Calculated properties

crystal; space group; system; method; remark; result
SrCuSbOSe2; P21/m; O vacancy; HSE; further charges may be stable; "(+2/0) CTL above the VBM 0.36 eV; (+2/0) CTL below the CBM 1.51 eV"
α-magnesium pyrovanadate; -; Mg_{V} defect, site 4e at 0.36 0.74 0.03; r²SCAN with HSE06 band edges; further charges may be stable; "(+2/+1) CTL above the VBM 1.45 eV; (+2/+1) CTL below the CBM 3.33 eV; (+1/0) CTL below the CBM 2.02 eV; (0/-2) CTL above the VBM 3.19 eV; (0/-2) CTL below the CBM 1.60 eV; (-2/-3) CTL above the VBM 3.53 eV"
sellaite (magnesium difluoride); -; O_{F} defect; HSE; -; "(+3/+2) CTL above the VBM 0.26 eV; (+3/+2) CTL below the CBM 9.21 eV; (+2/+1) CTL above the VBM 0.37 eV; (+2/+1) CTL below the CBM 9.10 eV; (+1/0) CTL above the VBM 1.11 eV; (+1/0) CTL below the CBM 8.37 eV"
Ag2GaAlO4; P-3m1; V_{Ga} defect; HSE; -; "(-1/-2) CTL above the VBM 0.73 eV; (-1/-2) CTL below the CBM 1.69 eV; (-2/-3) CTL above the VBM 1.20 eV; (-2/-3) CTL below the CBM 1.22 eV"
HfZrO4 (hafnium zirconate); Pc; (Mg_{Hf} + Y_{Zr}) complex, an ordered alloy; r²SCAN; -; (-1/-3) CTL above the VBM 0.53 eV
Zn3BeTe4; P-43m; Li on Zn's site; r²SCAN+rVV10 with HSE06 band edges; -; "(0/-1) CTL above the VBM 0.10 eV; (0/-1) CTL below the CBM 2.68 eV"
α-SnO; P4/nmm; Cl on O's site; r²SCAN+rVV10 with HSE06 band edges; further charges may be stable; "(+1/0) CTL above the VBM 0.26 eV; (+1/0) CTL below the CBM 0.01 eV"
Zn2TaN3; Cmc21; interstitial N; HSE; -; "(+2/+1) CTL above the VBM 0.35 eV; (+2/+1) CTL below the CBM 3.15 eV; (+1/0) CTL above the VBM 1.36 eV; (+1/0) CTL below the CBM 2.14 eV; (0/-1) CTL above the VBM 2.27 eV; (0/-1) CTL below the CBM 1.23 eV"